When Heusler Au2HfIn is calculated with DFT-r2SCAN, the G-modulus is 26.1 GPa, the E is 74.0 GPa, the Poisson ratio is 0.42, the mass per unit volume is 14.9 g/cm³, the bulk modulus of elasticity is 145 GPa and the universal anisotropy index A^U is 8.2.
When NaLi2Rh3O6 (space group C2/m) is calculated with DFT-r2SCAN, the V_zz(Na) is -0.191 ×10²¹ V/m², the η of the EFG at Na is 0.49, the magnitude of C_Q(Na) is 0.481 MHz, the Na NQR frequency ν_NQR (highest line) is 0.250 MHz, the V_zz(Li) is 0.042 ×10²¹ V/m² and the η of the EFG at Li is 0.05.
We ran r²SCAN+rVV10 on Na2CdPuSe4 (space group P2/m) and found that its occupied Se 4p band centre relative to the VBM is -1.77 eV.
When Fr2NiMnF6 (space group R3m, No. 160) is calculated with r²SCAN+U, the μ_0M is 0.13 T.
When LaIr4B4 (space group P4_2/n, No. 86) is calculated with DFT-r2SCAN, the magnitude of C_Q(B) is 1.25 MHz and the B NQR frequency ν_NQR (highest line) is 0.682 MHz.
When C12H12N2O5S (space group P-1, No. 2) is calculated with r²SCAN+rVV10, the C 2p electron count per atom (filled states) is 2.7, the occupied C 2p band centre relative to the VBM is -4.76 eV, the H 1s electron count per atom (filled states) is 0.6, the occupied H 1s band centre relative to the VBM is -5.97 eV, the O 2p electron count per atom (filled states) is 4.9 and the occupied O 2p band centre relative to the VBM is -3.24 eV.
We ran DFT-r2SCAN on HfCuGa (space group P6_3/mmc, No. 194) and found that its position of the reflectivity dip is 430 nm and its reflectance at the dip is 38 %.
When LaGa3SnS7 (space group P21/c) is calculated with r²SCAN shifted to the HSE06 gap, the principal refractive index at 589 nm (axis inclined 55° to c) is 2.59, the RI at 589 nm (along b) is 2.63 and the real part of the refractive index at 589 nm with the electric field 23° off the a axis is 2.66.
When Cu2Ge3Te4 (space group C2/m, No. 12) is calculated with r²SCAN+rVV10, the nearest-neighbour spacing d(Cu–Cu) is 2.55 Å, the Cu–Te nearest-neighbor distance is 2.59 Å and the Ge–Te nearest-neighbor distance is 2.79 Å.
When BaPtS6 (space group P-1, No. 2) is calculated with r²SCAN+rVV10 shifted to the HSE06 gap, the n(0) is 2.34, the ε_∞ is 5.45, the refractive index at 589 nm is 2.57, the long-wavelength refractive-index anisotropy is 0.433, the birefringence at a wavelength of 589 nm is 0.606 and the photon energy at which the direct absorption coefficient reaches 1 μm⁻¹ is 2.42 eV.
We ran DFT-r2SCAN on CsRbCd2F6 (space group P4/mmm) and found that its cell volume per atom is 18 Å3/atom.
When RbAsClF3 (space group P-1, No. 2) is calculated with DFT-r2SCAN, the magnitude of C_Q(As) is 179 MHz, the As NQR frequency ν_NQR (highest line) is 89.8 MHz, the V_zz(Cl) is -4.15 ×10²¹ V/m², the η of the EFG at Cl is 0.23, the magnitude of C_Q(Cl) is 8.19 MHz and the Cl NQR frequency ν_NQR (highest line) is 4.13 MHz.